α-cristobalite SiO2(101) with 4.9 single silanols per nm², reaction O-SiMe3* + BCl3 → O-BCl2* + SiMe3Cl (inhibitor's displacement; following O-H* + SiMe3(NMe2) → O-SiMe3* + HNMe2; the grafted Si is bonded to one O of the surface), 1.63 nm² cell
functional: HSE06-D3(BJ)//r²SCAN+rVV10
remark: not checked against measurements
adsorption energy before reaction (negative if bound): -0.70 eV
reaction energy (from the separated reactants to the separated products): -0.29 eV
reaction energy (from the separated reactants to the adsorbed products, before desorption): -0.92 eV
desorption energy of the gaseous product: 0.62 eV

germanium (100) surface in the 2×1 reconstruction with one hydrogen atom at each end of every dimer, etch step (*Ge)2(*GeH)GeF + H2O(g) → (*Ge)(*GeH)GeF(OH) + *GeH (H2O breaking the Ge-Ge back bond), periodic slab with a lateral area of 1.28 nm²
functional: HSE06-D3(BJ)//r²SCAN+rVV10 with a ωB97M-V cluster correction
remark: not checked against measurements
adsorption energy before reaction (negative if bound): -0.43 eV
reaction energy (from the separated reactants to the product): 0.38 eV

stepped 4H-SiC(000-1) surface with bilayer steps, H-terminated except at the reaction site, reaction H2(g) + Cl* → H* + HCl(g) (exchange with a surface group; the two bonds swap partners) at a surface Si atom at a step's edge, with an H-terminated Si neighbour, 2.62 nm² supercell
functional: HSE06-D3(BJ)//r²SCAN+rVV10
remark: not checked against measurements
adsorption energy before reaction (negative if bound): -0.06 eV
reaction energy (from the separated reactants to the separated products): 0.99 eV
reaction energy (from the separated reactants to the adsorbed products, before desorption): 0.67 eV
desorption energy of the gaseous product: 0.33 eV

silicon (100) surface in the 2×1 reconstruction with one fluorine atom at each end of every dimer, etch step Cl2(g) → Cl (on a further Si) + Cl (on a further Si), with the surface's Si-Si parted (the first reaction of Cl2 near the Si-Si back bond of (*Si)SiF3; once the site has reacted with 2 F2), periodic slab with a lateral area of 1.18 nm²
functional: RPBE//r²SCAN+rVV10
remark: not checked against measurements
adsorption energy before reaction (negative if bound): 0.21 eV
reaction energy (from the separated reactants to the product): -2.40 eV

clean Si(001)-2x1, one Ge in the nearest non-bonded like site of the top layer, reaction AsH3(g) → AsH2* + H* (dissociative adsorption) at the two atoms of one dimer (bare Si and bare Si), 2.36 nm² slab cell
functional: HSE06-D3(BJ)//r²SCAN+rVV10
remark: not checked against measurements
adsorption energy before reaction (negative if bound): -1.17 eV
reaction energy (from the separated reactants to the product): -2.58 eV

fluorinated wurtzite ZnO(10-10), with 11.9 F per nm², ligand transfer F* + TiCl4 → Cl* + TiFCl3, which hands Cl to a top Zn atom (originally bonded to 4 F and 1 O; already with 1 Cl in place of as many F), 1.34 nm² cell
functional: r²SCAN+rVV10
remark: not checked against measurements; the surface is metastable, as it has a lower form
adsorption energy before reaction (negative if bound): -0.78 eV
reaction energy (from the separated reactants to the separated products): -0.65 eV
reaction energy (from the separated reactants to the adsorbed products, before desorption): -1.56 eV
desorption energy of the gaseous product: 0.92 eV

β-Si3N4(0001) with 6.0 OH and 6.0 NH per nm², etch step (*N)SiF3 + H2O(g) → *NH + SiF3(OH)(g) (H2O breaking the last Si-N back bond; once the site has reacted with 2 HF), 1.50 nm² cell
functional: r²SCAN+rVV10
remark: not checked against measurements; the surface is metastable, as it has a lower form
adsorption energy before reaction (negative if bound): -0.63 eV
reaction energy (from the separated reactants to the separated products): -0.37 eV
reaction energy (from the separated reactants to the adsorbed products, before desorption): -1.15 eV
desorption energy of the gaseous product: 0.78 eV

GaN(10-10) fully covered by NH2 on the top Ga sites and H on the top N sites, one per site, reaction N-GaMe2* + NH3 → N-GaMe(NH2)* + CH4 (co-reactant's ligand exchange; following N-H* + GaMe3 → N-GaMe2* + CH4; the grafted Ga is bonded to one N and one NH2 of the surface), 0.99 nm² slab cell
functional: HSE06-D3(BJ)//r²SCAN+rVV10
remark: not checked against measurements
adsorption energy before reaction (negative if bound): -0.48 eV
reaction energy (from the separated reactants to the separated products): -0.04 eV
reaction energy (from the separated reactants to the separated products, at the best site found): -0.74 eV
reaction energy (from the separated reactants to the adsorbed products, before desorption): -0.29 eV
desorption energy of the gaseous product: 0.25 eV

NH2/OH/NH-terminated a-Si2N2O (1.7, 3.4 and 3.4 groups/nm², respectively), etch step (*NH)(*O)SiF2 + HF(g) → (*O)SiF3···*NH2 (HF adding across the Si-N back bond; once the site has reacted with 1 HF), Si site with initial bond lengths Si–F 1.58 and 1.60 Å, Si–O 1.62 Å, Si–N 1.68 Å, 1.18 nm² cell
functional: r²SCAN+rVV10
remark: not checked against measurements; one patch of a glass that a learned potential made; one site of one small amorphous model; the surface is metastable, as it has a lower form
adsorption energy before reaction (negative if bound): -0.82 eV
reaction energy (from the separated reactants to the product, at the best site found): -0.54 eV

OH-covered a-Ta2O5 with 4.7 OH nm⁻², reaction O-H* + TiCl4 → O-TiCl3* + HCl (first ligand exchange), 1.27 nm² slab cell
functional: ωB97M-V//r²SCAN+rVV10
remark: not checked against measurements; one patch of a glass that a learned potential made
adsorption energy before reaction (negative if bound): -1.19 eV
reaction energy (from the separated reactants to the separated products): -0.76 eV
reaction energy (from the separated reactants to the separated products, at the best site found): -0.99 eV
reaction energy (from the separated reactants to the adsorbed products, before desorption): -1.14 eV
desorption energy of the gaseous product: 0.38 eV

uncovered Mo(110) surface, reaction SiH3(NiPr2) → SiH3* + NiPr2* (dissociative adsorption), 1.12 nm² slab cell
functional: r²SCAN+rVV10
remark: not checked against measurements
adsorption energy before reaction (negative if bound): -3.18 eV
reaction energy (from the separated reactants to the product): -3.34 eV
reaction energy (from the separated reactants to the product, at the best site found): -3.75 eV

OH-terminated a-InGaZnO4, 6.9 OH/nm², etch step *In + *OH + HCl(g) → *In-Cl + H2O(g) (HCl turning OH into H2O, with its Cl going to In), lateral cell area of 1.16 nm²
functional: r²SCAN+rVV10
remark: not checked against measurements; one patch of a glass that a learned potential made; the surface is metastable, as it has a lower form
adsorption energy before reaction (negative if bound): -0.48 eV
reaction energy (from the separated reactants to the separated products): -1.05 eV
reaction energy (from the separated reactants to the adsorbed products, before desorption): -1.53 eV
desorption energy of the gaseous product: 0.48 eV

fluorinated m-ZrO2(-111) with 18.0 F/nm², ligand transfer F* + Ga(NMe2)3 → NMe2* + GaF(NMe2)2, which hands NMe2 to a top Zr atom (originally bonded to 5 F and 3 O), lateral cell area of 1.33 nm²
functional: r²SCAN+rVV10
remark: not checked against measurements; the starting site has a lower form; the surface is metastable, as it has a lower form
adsorption energy before reaction (negative if bound): -1.15 eV
reaction energy (from the separated reactants to the separated products): 0.39 eV
reaction energy (from the separated reactants to the adsorbed products, before desorption): -1.23 eV
desorption energy of the gaseous product: 1.63 eV
reaction energy (from the separated reactants to the separated products, in the surface's lowest form found): 0.24 eV

hydroxylated α-Al2O3(1-102), with 4.1 terminal OH and 4.1 bridging OH per nm², reaction O-H* + HfCl4 → O-HfCl3* + HCl (first ligand exchange), 1.22 nm² slab cell
functional: HSE06-D3(BJ)//r²SCAN+rVV10
remark: not checked against measurements
adsorption energy before reaction (negative if bound): -3.28 eV
reaction energy (from the separated reactants to the separated products): -2.17 eV
reaction energy (from the separated reactants to the separated products, at the best site found): -2.31 eV
reaction energy (from the separated reactants to the adsorbed products, before desorption): -2.52 eV
desorption energy of the gaseous product: 0.35 eV

hydroxylated monoclinic HfO2(001) with 7.6×10¹⁴ cm⁻² bridging OH groups, reaction O-H* + Sn(NMe2)4 → O-Sn(NMe2)3* + HNMe2 (first ligand exchange), 1.06 nm² slab cell
functional: HSE06-D3(BJ)//r²SCAN+rVV10
remark: not checked against measurements
adsorption energy before reaction (negative if bound): -2.13 eV
reaction energy (from the separated reactants to the separated products): -1.66 eV
reaction energy (from the separated reactants to the separated products, at the best site found): -2.27 eV
reaction energy (from the separated reactants to the adsorbed products, before desorption): -2.24 eV
desorption energy of the gaseous product: 0.58 eV

fivefold site of ScF3(100), ligand transfer F* + AlCl(CH3)2 → Cl* + AlF(CH3)2, which hands Cl to a top Sc atom (originally bonded to 5 F), lateral cell area of 1.62 nm²
functional: r²SCAN+rVV10
remark: not checked against measurements
adsorption energy before reaction (negative if bound): -2.35 eV
reaction energy (from the separated reactants to the separated products): -0.18 eV